First-principles data

α-cristobalite SiO2 (101) with silanol number αOH = 4.9 nm⁻² (single silanols), C atom (in C5H15N2O3Sn; bonded to 3 H and O) of the adsorbed product of the step O-SnMe(NMe2)2* + O3 → O-Sn(NMe2)2(OOOMe)* (earlier: SnMe(NMe2)3 binds at O-H and loses NMe2 as HNMe2), 0.61 nm⁻² coverage
functional: r2SCAN+rVV10
remark: the product may have lower forms
bond length C-H: 1.09 Å
bond length C-O: 1.43 Å
height above the adsorbate-free surface's top heavy atom: 1.1 Å

bare (100)-oriented silicon surface with asymmetric dimers in a primitive (2×2) pattern, C atom (bonded to H and 2 C; one of 3 alike) of intact adsorbed phenol, 0.85 nm⁻² coverage
functional: r2SCAN+rVV10
bond length C-H: 1.08 Å
shortest bond length C-C: 1.34 Å
longest bond length C-C: 1.50 Å
height above the adsorbate-free surface's top heavy atom: 2.2 Å